Computed values

CsKLi4Se2S (P4/nmm) by HSE06 → total magnetic moment per atom 0.0 μB/atom
CO5Y2 (Cmcm, No. 63) by r2SCAN → total magnetic moment per atom 0.0 μB/atom
Nb9Ni11Sn11 (C2, No. 5) by r2SCAN → total magnetic moment per atom 0.0 μB/atom
WC-type AsTa by r2SCAN → total magnetic moment per atom 0.0 μB/atom
Li3Cu3P2Se8 (I-43m) by r2SCAN+rVV10 → total magnetic moment per atom 0.0 μB/atom
CGa3Ta2Zr3 (P63/mcm, No. 193) by r2SCAN → total magnetic moment per atom 0.0 μB/atom
wurtzite-stannite CdCu2S4Si by r2SCAN → total magnetic moment per atom 0.0 μB/atom
MgPt (R-3m, No. 166) by r2SCAN → total magnetic moment per atom 0.0 μB/atom
S3Y2 (Fddd, No. 70) by r2SCANh → total magnetic moment per atom 0.0 μB/atom
Bi2Pt3Sn (P63/mmc, No. 194) by r2SCAN+rVV10 → total magnetic moment per atom 0.0 μB/atom
As2Ba2Mg2Se (R-3m, No. 166) by r2SCAN → total magnetic moment per atom 0.0 μB/atom
Ge2Mo3N2 (P-6m2, No. 187) by r2SCAN → total magnetic moment per atom 0.0 μB/atom